[SevenNet-l3i5 (machine-learned potential)] (110)-oriented tetragonal RuPtNi2Al4 surface in P4mm, 8.5-Å-thick slab: surface energy = 1.55 J/m2
[PBEsol] AgAlS2 in Pna21, (100) surface, 9.9 Å film: surface energy = 0.49 J/m2
[r2SCAN+SOC] LaRu2Ge2 in I4/mmm, (100) surface, 8.5 Å film: surface energy = 1.89 J/m2
[HSE03] (001)-oriented monoclinic TiMoSi4 surface in C2/m, 21.2-Å-thick slab (remark: doubtful: it includes the strain energy of another functional's geometry): surface energy = 1.36 J/m2
[PBEsol] (010)-oriented monoclinic Ge2Bi2Se5 surface in Cm, 5.7-Å-thick slab: surface energy = 0.16 J/m2
[HISS] (11-20)-oriented trigonal Au5In2Sb2 surface in P-3m1, 4.1-Å-thick slab (remark: doubtful: it includes the strain energy of another functional's geometry): surface energy = 0.47 J/m2
[HSE06] (110)-oriented tetragonal SrMg4 surface in I4/m, 10.2-Å-thick slab (remark: doubtful: it includes the strain energy of another functional's geometry): surface energy = 0.65 J/m2
[r2SCAN] (100)-oriented monoclinic La2Ru2Ga2C surface in C2/m, 12.9-Å-thick slab: surface energy = 1.72 J/m2
[PBEsol] (10-11)-oriented rhombohedral CaHfO3 surface in R-3, 9.1-Å-thick slab: surface energy = 1.33 J/m2
[LDA] (100)-oriented tetragonal Ti5ZnGa2 surface in I4/mmm, 6.0-Å-thick slab (remark: doubtful: it includes the strain energy of another functional's geometry): surface energy = 2.20 J/m2
[PET-OMat-S (machine-learned potential)] Y5ScCu4 in P4/mmm, (110) surface, 7.3 Å film: surface energy = 0.91 J/m2
[HSE06] (100)-oriented tetragonal Ti2NbGe2 surface in P4/mbm, 10.2-Å-thick slab (remark: doubtful: it includes the strain energy of another functional's geometry): surface energy = 2.54 J/m2
[LDA] hcp Ba in P63/mmc, (10-10) surface, 11.3 Å film: surface energy = 0.43 J/m2
[PBEsol] kotulskite (PdTe) in P63/mmc, (10-10) surface, 7.2 Å film: surface energy = 0.52 J/m2
[r2SCAN] Sr2Mn3As2O2 in I4/mmm, (100) surface, 7.8 Å film (remark: doubtful): surface energy = 1.04 J/m2
[SevenNet-0 (machine-learned potential)] (010)-oriented monoclinic Sr3PdCu surface in P21/m, 8.3-Å-thick slab: surface energy = 0.41 J/m2
[EAM (force field)] (100)-oriented monoclinic Au8Al surface in C2/m, 8.8-Å-thick slab: surface energy = 1.16 J/m2
[PBEsol+D3(BJ)] (0001)-oriented hexagonal Li3As surface in P63/mmc, 7.8-Å-thick slab: surface energy = 0.88 J/m2
[vdW-DF2] (110)-oriented monoclinic Tl2TiCl2Br4 surface in C2/m, 11.5-Å-thick slab (remark: doubtful: it includes the strain energy of another functional's geometry): surface energy = 0.14 J/m2
[SevenNet-0 (machine-learned potential)] (11-20)-oriented rhombohedral Ba2MgAu6Si surface in R-3m, 13.5-Å-thick slab: surface energy = 0.52 J/m2
[r2SCAN] (110)-oriented tetragonal La5P4S surface in I4/mmm, 11.9-Å-thick slab: surface energy = 0.67 J/m2
[HISS] (110)-oriented tetragonal ordered Ba0.25Sr0.75S surface in P4/mmm, 9.1-Å-thick slab (remark: doubtful: it includes the strain energy of another functional's geometry): surface energy = 0.39 J/m2
[PET-OMAD-S (machine-learned potential)] (100)-oriented monoclinic Pt6Ag5 surface in C2/m, 14.7-Å-thick slab: surface energy = 1.77 J/m2
[HSE06] (110)-oriented orthorhombic SrScAgSSe2 surface in Cmcm, 3.8-Å-thick slab: surface energy = 0.58 J/m2
[optB88-vdW] (100)-oriented tetragonal Cs2PdHgCl6 surface in I4/mmm, 11.1-Å-thick slab (remark: doubtful: it includes the strain energy of another functional's geometry): surface energy = 0.31 J/m2
[rev-vdW-DF2] (110)-oriented monoclinic Ti3MoN2 surface in C2/m, 11.3-Å-thick slab (remark: doubtful: it includes the strain energy of another functional's geometry): surface energy = 2.79 J/m2
[r2SCAN] HfZr3Au2 in P4mm, (110) surface, 4.6 Å film: surface energy = 1.81 J/m2
[optPBE-vdW] (010)-oriented orthorhombic Ca3Cu2O5 surface in Immm, 7.6-Å-thick slab (remark: doubtful: it includes the strain energy of another functional's geometry): surface energy = 1.20 J/m2
[PBEsol] Mg8LaSb6 in R-3, (10-11) surface, 13.3 Å film: surface energy = 0.64 J/m2
[PET-OMat-S (machine-learned potential)] (110)-oriented monoclinic Sc5Co2 surface in C2/c, 10.8-Å-thick slab: surface energy = 1.21 J/m2
[PET-MAD-S 1.6 (machine-learned potential)] (11-20)-oriented hexagonal Y2CuAs2 surface in P63/mmc, 8.1-Å-thick slab: surface energy = 1.31 J/m2
[rev-vdW-DF2] (100)-oriented orthorhombic Pd4Ge surface in Cmmm, 6.0-Å-thick slab (remark: doubtful: it includes the strain energy of another functional's geometry): surface energy = 1.50 J/m2